r2SCAN on HSE06 geometries run on alpha-aluminum(III) oxide, V(O)–Ga(Al) complex, charge -1, spin 1/2, about C1 symmetry finished: net spin on all the Al atoms = 0.40 electrons, net spin on all the Ga atoms = 0.29 electrons, net spin on all the O atoms = 0.31 electrons
PBEsol on HSE06 geometries run on wurtzite AlN (space group P63mc), Ga on Al's site next to Y on Al's site, charge +1, spin 1/2, about C1 symmetry finished: net spin on all the Al atoms = 0.02 electrons, net spin on all the Ga atoms = 0.00 electrons, net spin on all the N atoms = 0.94 electrons, net spin on all the Y atoms = 0.05 electrons